DFT results

## a-In-Zn-O (cation ratio In:Zn = 2:1), O atom (bonded to 3 In; 3.38 Å from the defect) at an O vacancy (charge 0; the missing O was bonded to 4 In; nearest metals In at 1.4 Å, In at 2.0 Å, In at 2.4 Å, In at 2.8 Å and Zn at 3.7 Å)
LAK on r2SCAN geometries results
remark: such values missed their lab check; a learned potential made the glass
oxygen-17 quadrupolar coupling C_Q: 4.55 MHz

## a-Ga-Zn-O (cation ratio Ga:Zn = 1:1), O atom (bonded to 2 Ga and 2 Zn; to 2 Ga and 1 Zn without the defect; 2.93 Å from the defect) at interstitial H (charge -1; as a hydroxyl; nearest metals Zn at 2.4 Å, Ga at 2.5 Å, Ga at 2.6 Å, Zn at 2.7 Å and Ga at 3.0 Å)
DFT-r2SCAN results
remark: not checked against measurements; a learned potential made the glass; metals trap two of the electrons; includes a lasting rearrangement of the glass; without the cell's charged background, about 0.2 eV higher per unit of positive charge; with the core hole its sign may differ
O 1s BE shift (initial state only) vs. mean O BE of the defect-free film: 0.35 eV
defect-induced initial-state shift in the O 1s binding energy of the same atom: 0.12 eV

## otherwise H-covered Si(110), band of the Si-H stretch of SiH bonded to Si (one mode per cell) at the reacting site after the step SiH2CH3* → SiH* + CH4(g) (at two bonded surface atoms (Si-SiH2CH3 and Si-H)), 1.3 nm² cell
rev-vdW-DF2 results
remark: not checked against measurements; the product may have lower forms
I_IR per cell (E ⊥ surface): 6.8 km/mol

## 4H-silicon carbide, Si-site Y, on the quasi-cubic site of Si, net spin 1 μB at charge 0 and 0 μB at charge -1
HISS results
remark: such barriers missed their lab check, and real ones can be far lower
Marcus barrier for conduction-band electron capture by the 0 charge state: 2.07 eV
nonradiative hole capture barrier in the Marcus approximation, charge state -1 before capture: 0.13 eV